Simulation summary

When Na4NpO4(OH)3·2H2O (P-1) is calculated with r²SCAN + spin-orbit coupling, the VB spin splitting is 0.00 meV, the coefficient α of the SOC-induced valence-band spin splitting is 0.00 eV Å, the energy separation of the spin-split conduction bands is 0.00 meV and the spin-splitting coefficient α_CB is 0.00 eV Å.

We ran r²SCAN + spin-orbit coupling on Ti3Pb4TeO13 (R3m) and found that its VB spin splitting is 0.00 meV, its energy separation of the spin-split conduction bands is 0.00 meV and its spin-splitting coefficient α_CB is 0.09 eV Å.